DFT results

Crystal, Space group, Theory, Remark, net magnetic moment μ [μB per atom]
ScMoGe, Pnma, DFT (r2SCAN), -, 0.0
Zn4TeSe3, Pmn21, r²SCAN+rVV10, -, 0.0
Hf2Ti2C3, C2/m, r²SCAN+rVV10, -, 0.0
Bi2Ge2Se5, P-3m1, HSEsol, -, 0.0
Zr2CAs, P63/mmc, r²SCAN+rVV10, -, 0.0
SrPdP, P63/mmc, DFT (r2SCAN), -, 0.0
Rb3MnF7, P4/mbm, hybrid DFT (HSE06), the magnetic order is undecided, 0.3
CaNb6O16, Amm2, r²SCANh, -, 0.0